DFT results

With HSEsol, we obtain for MgP2 (No. 98) a harmonic average of the effective mass of holes over crystal directions of 0.344 m_0.
Calculations on Pb2H2O2ClBr (No. 156) with DFT (PBEsol) yield a harmonic average of the effective mass of holes over crystal directions of 1.752 m_0, a G_VRH of 12.15 GPa, an isotropic Young's modulus in the Voigt–Reuss–Hill (VRH) scheme of 33.28 GPa, a C11 of 57.66 GPa, a C12 of 36.82 GPa and a C13 of 31.05 GPa.
With BEEF-vdW, we obtain for Rb2SrCaP2 (P-4m2) a harmonic average of the effective mass of holes over crystal directions of 1.165 m_0, a G_VRH of 9.86 GPa, an isotropic Young's modulus in the Voigt–Reuss–Hill (VRH) scheme of 25.59 GPa, a C11 of 41.97 GPa, a C12 of 6.02 GPa and a C13 of 14.52 GPa.
With DFT-LDA, we obtain for LiSeAsS (No. 6) (remark: doubtful: the gap is so narrow that the bands may be inverted) a harmonic average of the effective mass of holes over crystal directions of 0.095 m_0.